Formula, System, Theory, Remark, E_form [eV]
S2Se4Sn3, "neutral Sn vacancy (next to 1 S and 5 Se) in a sheet, 27-atom cell, μ_i = μ_i(pure element)", DFT (LDA), doubtful: it includes the strain energy of another functional's geometry, 2.39